Compound  Symmetry  System  Method  Remark  Result
α-polonium (311)  -  5.0 Å slab  optPBE-vdW  -  density of states within about 0.2 eV of the Fermi level 0.719 states/eV per atom
Na2ZnO2  P21/c  -  DD-RSH-CAM  -  computed widest gap near the Fermi level 5.010 eV; computed gap between filled and empty levels 5.010 eV
disodium diselenide (NaSe)  P6₃/mmc, hexagonal  (112̄0)-oriented surface, 7.0 Å slab  PBEsol  -  surface energy 0.38 J/m²
Ge₇S₂Se₂Te₃  Cm, monoclinic  point defect V_Se⁰ (site 1 of 2), 56-atom simulation cell, with respect to the elemental phases  r²SCAN  -  formation energy 2.28 eV
Mg₂Pd₃Si  R3̄m, rhombohedral  point defect Al_Si, 1 in every 4 substituted  r2SCAN+SOC  -  density of states within about 0.4 eV of the Fermi level 0.270 states/eV per atom
Y₂RuPt₃Ga₄  P4̄m2, tetragonal  -  HSE06  -  density of states within about 0.4 eV of the Fermi level 0.405 states/eV per atom
Zr₃Mo₂  I4/mmm, tetragonal  -  PBEsol  doubtful: it relaxed to a cell whose proportions differ from the given one's by over 8%  density of states within about 0.4 eV of the Fermi level 1.424 states/eV per atom
Rh2NiGe  Fm-3m  (110) surface, 4.2 Å film  HISS  doubtful: the cells may be in different spin or electronic states, so their differences needn't come from the stated change  magnetic moment 0.57 μB per atom
Rb₅Au₃O₂  Pbam, orthorhombic  -  HSE06  -  computed smallest direct gap 1.902 eV
Co₂Pd₂Ni₅  -  thin (100)-oriented layer, ~10 Å thick, indexed on the ordered crystal's axes, outermost Co replaced by Pt  HSE06  -  magnetic moment 0.88 μB per atom
Ba₂ZnSn (010)  P2₁/m, monoclinic  12.0 Å slab  HISS  -  computed smallest direct gap 0.307 eV
Tl₃SbAs₂Te₆  C2/m, monoclinic  -  HSE06  -  computed band gap 0.61 eV
ordered Mg₀.₅Hg₀.₅Se (100)  Pna2₁, orthorhombic  3.7 Å slab  PBEsol  -  computed band gap 1.79 eV
LaAgGa2Al  I-4m2  -  r²SCAN  -  formation energy -0.58 eV per atom
MgAg2Zn  Fm-3m  (110) surface, 6.8 Å film  r²SCAN  -  work function 4.25 eV
CsMgInAs₂  C2/m, monoclinic  point defect V_As⁰ (5-fold site), 30-atom simulation cell, with respect to the elemental phases  AM05  doubtful: it includes the strain energy of another functional's geometry  formation energy 2.49 eV
ordered Cd₀.₂₅Hg₀.₇₅S  P4̄3m, cubic  -  mBEEF  -  volume 26.1 Å³ per atom
InAl₂B₂As₅ (010)  Cm, monoclinic  3.8 Å slab  r²SCAN  -  surface energy 0.55 J/m²
LaTi₂Zn₉  C2/m, monoclinic  -  WC  -  density of states within about 0.4 eV of the Fermi level 0.544 states/eV per atom; spin polarisation near the Fermi level -9.06 %; largest spin moment on one atom 1.146 μB
VSn (001)  I4/mmm, tetragonal  14.8 Å slab  PBEsol  -  work function 4.40 eV
Sc6PAs5  C2/m  (010) surface, 11.4 Å film  HISS  -  density of states within about 0.2 eV of the Fermi level 0.087 states/eV per atom
ordered PbCdS₁.₅Te₀.₅ (010)  Cm, monoclinic  8.2 Å slab  PBEsol  doubtful: the cells may differ in a second way, such as a distortion that only some of them made, so their differences needn't come from the stated change  surface energy 0.32 J/m²
ordered CsHgBrI₁.₅Cl₀.₅  Pm, monoclinic  -  SevenNet-0 (machine-learned potential)  doubtful: it relaxed to a cell whose proportions differ from the given one's by over 8%  formation energy -1.09 eV per atom
barium tellurate (BaTeO₄)  P2₁/c, monoclinic  (001)-oriented surface, 20.3 Å slab  PBEsol  -  surface energy 0.47 J/m²